Calculated properties

| Formula | Space group | Case | Method | Specific surface energy [J m-2] |
|---|---|---|---|---|
| Pd2Te3 | P-3m1 | (10-10) slab, 10.6 Å thick layer | r2SCAN | 0.37 |